Computed values

Ca2VI6 (space group P-31m)
functional: rVV10
C44: 5.33 GPa
maximum phonon frequency at Γ (simulation cell): 204.7 1/cm
largest single-site spin moment (m_max): 2.745 μB
polycrystalline Poisson's ratio ν (Hill average): 0.292

Ca2OPo (space group P4/nmm)
functional: HSE06
ΔEf: -2.3 eV atom⁻¹

Cs₂LiBiCl₆ (space group Fm3̄m)
functional: HSE06
V/N: 30 Å3/atom

Ta2NbC2 (space group C2/c)
functional: PBEsol
V/N: 13 Å3/atom

MgBeC₄ (space group Cmmm)
functional: LDA
mean electronic dielectric constant ε∞: 5.072
orientationally averaged refractive index in the long-wavelength limit: 2.252

HfZrSn₂Se₈ (space group P1̄)
functional: rVV10
ΔEf: -0.7 eV atom⁻¹

ScTaAu₈ (space group P4/m)
functional: PET-MAD-S 1.6 (machine-learned potential)
bulk modulus K: 131 GPa

Pb₂TiS₃Se₃ (space group P3m1)
functional: LDA
V/N: 22 Å3/atom

CsAlSi (space group P-6m2)
functional: r2SCAN
V/N: 33 Å3/atom

TlGa4AlP6 (space group P3m1)
functional: PBEsol
ΔEf: -0.3 eV atom⁻¹

Ga₅BAs₆ (space group Pmm2)
functional: r2SCAN+D3(BJ)-ATM
V/N: 21 Å3/atom

Tl₂Ga₂S₃Te (space group P3m1), at a pressure of 1.5 GPa
functional: LDA
lowest optical phonon frequency at Γ (imaginary shown as negative): 20.06 1/cm